First-principles data

Within HSE06 on r2SCAN+rVV10 geometries, zinc and tin co-doped AlN, rocksalt phase, at 25% and 25% of the cation sites, respectively (zero pressure, one Al24Zn12Sn12N48 SQS) (remark: this method missed its lab check) is found to have a calculated bandgap energy (counting any defect levels) of 2.96 eV.
Within DFT (LDA), sphalerite-type AlN with 18.8% Mg occupancy of the cation sites and a compensating vacancy fraction of 6.25% on the N sites (zero pressure, one Al39Mg9N45 SQS) (remark: the same calculation in HSE06 missed its lab check) is found to have a calculated bandgap energy (counting any defect levels) of 1.10 eV.
Within HSE06 on r2SCAN+rVV10 geometries, Hf0.5Zr0.5O2 (polar orthorhombic, No. 29) doped with Zn and W on 6.25% and 6.25% of the cation sites respectively (σ = 0, Hf14Zr14Zn2W2O64 SQS (one configuration), homogeneous P reversal through P4_2/nmc) is found to have a calculated bandgap energy (at the transition state) of 4.20 eV.
wurtzite AlN with substitutional Mg on 12.5% of cations, charge-compensated by N vacancies on 4.17% of the N sublattice (zero pressure, one Al42Mg6N46 SQS) was studied in HSE06 on r2SCAN+rVV10 geometries (remark: this method missed its lab check), where its calculated bandgap energy (counting any defect levels) equals 1.85 eV.
Within HSE06 on r2SCAN+rVV10 geometries, an α-In2Se3-type monolayer of Al2SeTe2 (Te-Al-Se-Al-Te from the bottom) (relaxed from a polar start, fourfold metal below and sixfold above) (remark: not checked against measurements) is found to have a calculated bandgap energy of 1.74 eV.
polar orthorhombic ZrO2 (space group 29) with a cation-site Ce fraction of 6.25% (Zr30Ce2O64 SQS supercell, one configuration, matched to the polar phase's (111) plane at +1% biaxial strain, own lowest-energy orientation) was studied in HSE06 on r2SCAN+rVV10 geometries (remark: not checked against measurements), where its calculated bandgap energy (counting any defect levels) equals 3.93 eV.
Within DFT-HSE06, tetragonal ZrO2 (P42/nmc) with Al at 12.5% of cation sites, vacancies on 3.12% of O sites for charge compensation, and the dopants clustered on neighbouring sites (supercell of Zr28Al4O62, σij = 0 for all components) (remark: not checked against measurements; the tetragonal cell is distorted, and is tetragonal only on average) is found to have a calculated bandgap energy (counting any defect levels) of 5.37 eV.
Within HSE06 on r2SCAN+rVV10 geometries, polar orthorhombic Hf0.5Zr0.5O2 (space group 29) with a cation-site Ti fraction of 12.5% ((001) film, +2% biaxial strain, Hf14Zr14Ti4O64 SQS cell, homogeneous polarization switching with polar and spacer layers interchanged) is found to have a calculated bandgap energy (at the transition state) of 4.67 eV.
Within DFT-HSE06, scandium and phosphorus co-doped HfO2, monoclinic P21/c polymorph, 3.12% and 3.12% of cation sites respectively (zero pressure, one Hf30ScPO64 SQS) (remark: not checked against measurements) is found to have a calculated bandgap energy (counting any defect levels) of 5.82 eV.
vacancy-compensated La-doped Pca2₁ HfO2, La on 6.25% of cation sites and vacancies on 1.56% of O sites (Hf30La2O63 SQS (one configuration), (111) film strained biaxially by -3%, collective polarization reversal, anions crossing the cation planes, Pbcm-mediated) was studied in HSE06 on r2SCAN+rVV10 geometries, where its calculated bandgap energy (at the transition state) equals 4.81 eV.
Within DFT-PBEsol, antipolar orthorhombic (Pbca) HfO2 with N on 3.12% of the anion sites and H on 3.12% of the anion sites (supercell of Hf32O60N2H2, σij = 0 for all components) (remark: not checked against measurements) is found to have a calculated bandgap energy (counting any defect levels) of 3.66 eV.
polar orthorhombic (Pca21) Hf0.5Zr0.5O2 with Mg on 3.12% of the cation sites and Ta on 6.25% of the cation sites (stress-free, one quasi-random Zr15Hf14Ta2MgO64 cell) was studied in HSE06 on r2SCAN+rVV10 geometries (remark: not checked against measurements), where its calculated bandgap energy (counting any defect levels) equals 5.29 eV.
tetragonal (P42/nmc) Hf0.5Zr0.5O2 with Ga on 3.12% of the cation sites and F on 1.56% of the anion sites (stress-free, one quasi-random Zr16Hf15GaO63F cell) was studied in DFT-HSE06 (remark: not checked against measurements; the tetragonal cell is distorted, and is tetragonal only on average), where its calculated bandgap energy (counting any defect levels) equals 5.90 eV.
the 8-formula-unit CaTiO3 perovskite supercell with 2 Bi substituted for Ca and 2 Sc for Ti (one special quasirandom structure, stress-free, space group P1) was studied in HSE06 on r2SCAN+rVV10 geometries (remark: not checked against measurements), where its calculated bandgap energy equals 3.40 eV.
Within HSE06 on r2SCAN+rVV10 geometries, wurtzite GaN with Mg on 16.7% of the cation sites and Si on 16.7% of the cation sites ((0001) film at -2% biaxial strain, one quasi-random Ga32Mg8Si8N48 cell, lowest unconstrained path found for polarization reversal in 48 formula units) is found to have a calculated bandgap energy (at the transition state) of 3.18 eV.
Within HSE06 on r2SCAN+rVV10 geometries, HfO2 (polar orthorhombic, No. 29) doped with Ba and Mo on 6.25% and 6.25% of the cation sites respectively (zero pressure, one Hf28Ba2Mo2O64 SQS) (remark: not checked against measurements) is found to have a calculated bandgap energy (counting any defect levels) of 2.97 eV.